Computed values

Calculations on CuAu in Pm$\bar{3}$m with EAM (force field) yield a relative total energy (I41/amd phase taken as zero) of 52.00 meV per atom.